{"compound": "FeYC", "space_group": "#131", "method": "r2SCAN+rVV10", "density of states within about 0.4 eV of the Fermi level [states/eV per atom]": 0.641, "spin polarisation near the Fermi level [%]": -44.88, "largest spin moment on one atom [μB]": 1.885}
{"compound": "Sn₂ZrSc₃", "space_group": "#115", "system": "neutral v_Zr, 24-atom cell", "method": "DFT (PBEsol)", "density of states within about 0.4 eV of the Fermi level [states/eV per atom]": 1.028}
{"compound": "Ru3CoNi2Al6", "space_group": "I4/mmm", "system": "neutral Ni vacancy, 24-atom cell", "method": "DFT-LDA", "density of states within about 0.4 eV of the Fermi level [states/eV per atom]": 0.312}
{"compound": "PtIr₆Fe", "space_group": "#123", "system": "neutral v_Ir (next to 2 Fe, 8 Ir and 2 Pt), 32-atom cell", "method": "DFT (PBEsol)", "density of states within about 0.4 eV of the Fermi level [states/eV per atom]": 1.156, "spin polarisation near the Fermi level [%]": 11.83, "largest spin moment on one atom [μB]": 2.192}
{"compound": "LaMg₈Sb₆", "space_group": "#148", "method": "HSEsol", "density of states within about 0.4 eV of the Fermi level [states/eV per atom]": 0.180}
{"compound": "Mg3Sc2Au2Zn", "space_group": "P-4m2", "system": "Ni substituting for Zn, 1 in 4", "method": "DFT (PBEsol)", "density of states within about 0.4 eV of the Fermi level [states/eV per atom]": 0.505}
{"compound": "AlZnBaSi₂", "space_group": "#119", "system": "neutral v_Ba, 25-atom cell", "method": "r2SCAN+SOC", "density of states within about 0.4 eV of the Fermi level [states/eV per atom]": 0.268}
{"compound": "AlZnPtRu", "space_group": "#216", "system": "neutral v_Al, 32-atom cell", "method": "r2SCAN meta-GGA", "density of states within about 0.4 eV of the Fermi level [states/eV per atom]": 0.447}
{"compound": "PtBa₂As₂", "space_group": "#12", "system": "Te_As (3-fold site), 1 in 12", "method": "MS-B86bl", "density of states within about 0.4 eV of the Fermi level [states/eV per atom]": 0.388}
{"compound": "Ta₂Ti", "space_group": "#139", "system": "Hf_Ta, 1 in 18", "method": "BLYP", "density of states within about 0.4 eV of the Fermi level [states/eV per atom]": 1.579}
{"compound": "Sn₄PdRhCa₂", "space_group": "#38", "method": "DFT (PBEsol)", "density of states within about 0.4 eV of the Fermi level [states/eV per atom]": 0.381}
{"compound": "SrMg9Pd3", "space_group": "P-1", "method": "mBEEF", "density of states within about 0.4 eV of the Fermi level [states/eV per atom]": 0.427}